compound  symmetry  system  theory  surface energy σ [J/m^2]
trititanium pentoxide (Ti3O5)  No. 12  (100) facet, 2 O termination above 2 Ti  DFT-r2SCAN  1.05
cesium (Cs)  No. 229  (100) facet, Cs termination above Cs  DFT-r2SCAN  0.08
Cu6SnWS8  F-43m  (110) surface, ending in half a plane of Cu4S4 over Cu2SnWS4  DFT-r2SCAN  0.38
orthorhombic MnFeP (100) surface  No. 62  Mn termination above Fe  DFT-r2SCAN  1.83
VRhAs  Pnma  (100) surface, ending in V over Rh  DFT-r2SCAN  1.80
TaW (011) surface  No. 74  Ta termination above W  DFT-r2SCAN  3.42
Ba(NO3)Cl (100) surface  No. 62  O termination above a half layer of N, 2 O, Cl and Ba  DFT-r2SCAN  0.38
SrZnPF (101) surface  No. 129  P termination above ZnF  DFT-r2SCAN  0.75
Sr2PdSb2  C2/m  (001) surface, ending in Sb over Sr  r2SCAN+rVV10  0.73
Li3AuS2 (010) surface  No. 72  Li termination above S  DFT-r2SCAN  0.59
C7H8BNO2 (001) surface  No. 19  H termination above CH, H, H, CO, H, BO, C, HN and CH  r2SCAN+rVV10  0.17
RbBaPS4 (101) surface  No. 62  Rb termination above 2 S  r2SCAN+rVV10  0.33
Ag3Sn2Ge3P6  I-43m  (100) surface, ending in half a plane of Ge over 2 Sn  DFT-r2SCAN  0.94
FeB-type TiSi  Pnma  (001) surface, ending in Ti over Si  DFT-r2SCAN  2.00
Zr3Pd4  R-3  (14-50) surface, ending in Pd over Zr  DFT-r2SCAN  1.57
baddeleyite-type tantalum oxynitride (001) surface  -  N termination above O  DFT-r2SCAN  1.88